formula & symmetry & method & result \\
\hline
MgHg₂Te₃ & Cc, No. 9 & r2SCAN+rVV10 & number of electrons in occupied 5d states per Hg atom 10; centre of gravity of the occupied Hg 5d states with respect to the top of the valence band -6.72 eV; number of electrons in occupied 5s states per Te atom 1.9; centre of gravity of the occupied Te 5s states with respect to the top of the valence band -10.97 eV; number of electrons in occupied 5p states per Te atom 5.0; centre of gravity of the occupied Te 5p states with respect to the top of the valence band -2.08 eV \\
C₇H₆HgI₂N₂ & P2₁/c, No. 14 & r2SCAN+rVV10 & number of electrons in occupied 1s states per H atom 0.7; centre of gravity of the occupied H 1s states with respect to the top of the valence band -6.30 eV; number of electrons in occupied 5p states per I atom 5.5; centre of gravity of the occupied I 5p states with respect to the top of the valence band -1.31 eV \\
K₂TlAgF₆ & P2₁/c, No. 14 & r2SCAN & number of electrons in occupied 3p states per K atom 6.0; centre of gravity of the occupied K 3p states with respect to the top of the valence band -11.96 eV; number of electrons in occupied 6s states per Tl atom 0.7; centre of gravity of the occupied Tl 6s states with respect to the top of the valence band -6.73 eV; number of electrons in occupied 6p states per Tl atom 0.5; centre of gravity of the occupied Tl 6p states with respect to the top of the valence band -4.56 eV \\
C₅H₅ClN₂ & P2₁/c, No. 14 & r2SCAN+rVV10 & number of electrons in occupied 3p states per Cl atom 5.1; centre of gravity of the occupied Cl 3p states with respect to the top of the valence band -3.79 eV \\